Computed values

With r2SCAN hyperfine tensors in a cluster-correlation expansion, we obtain for NV⁻ in 3C-SiC with cap Ge at (+1, +1, 0)% strain, 1.8% ¹³C and 1.6% ²⁹Si a Ramsey time T2* of 0.998 µs and a Hahn-echo time T2 of 1.85 ms.
Calculations on diamond NV⁻ (cap Ge, [¹³C] = 3.55%) with r2SCAN hyperfine tensors in a cluster-correlation expansion yield a Ramsey time T2* of 0.326 µs and a Hahn-echo time T2 of 0.286 ms.